Simulation summary

Q: What does MACE-MPA-0 (machine-learned potential) give for Sr2Li2SiGe (P4mm)?
A: The single-crystal elastic constant C44 is 19.58 GPa, the ν_VRH is 0.255, the isotropic aggregate VP is 3.793 km s⁻¹, the transverse acoustic velocity vT in polycrystalline form is 2.176 km s⁻¹ and the ΘD (elastic) is 247.1 K.

Q: What does r²SCAN give for CaLaPd (Cmcm)?
A: The volume per atom is 31.7 Å³/atom.

Task: estimate the GGA-PBEsol result for B2Al4P3As3 (P3m1).
Answer: formation energy per atom -0.12 eV/atom

Q: What does PET-OMat-S (machine-learned potential) give for tetragonal ordered Ru₂NiAl₂.₅Ga₀.₅ (I4/mmm, #139)?
A: The formation energy per atom is -0.61 eV/atom.

Task: estimate the PET-OMat-S (machine-learned potential) result for Rb2PdSSe (Imm2) (remark: without LO-TO splitting).
Answer: highest Γ-point phonon frequency 293 1/cm

Q: What does PBEsol+D4 give for cubic ordered Mg₀.₇₅Hg₀.₂₅S (P4̄3m, #215)?
A: The CBM effective mass is 0.20 mₑ.

Q: What does optB88-vdW give for Co2Al3 (P-3m1)?
A: The B0 is 140 GPa.

Task: estimate the GGA-PBEsol result for trigonal Pb₃SSe₂ (P3̄m1, #164).
Answer: volume per atom 27.5 Å³/atom

Q: What does LAK give for HfRu2As2 (I4/mmm)?
A: The electronic density of states near the Fermi level (within about 0.2 eV) is 0.362 states/eV per atom.

Task: estimate the SevenNet-0 (machine-learned potential) result for monoclinic TaAsS (P2₁/c, #14) (remark: doubtful: it relaxed to a cell whose proportions differ from the given one's by over 8%).
Answer: formation energy per atom -0.62 eV/atom

Task: estimate the PET-OMAD-S (machine-learned potential) result for Sr6ZrO8 (Fm-3m).
Answer: volume per atom 17.0 Å³/atom

Q: What does r²SCAN give for rhombohedral CsRbS (R3̄m, #166)?
A: The formation energy per atom is -1.22 eV/atom.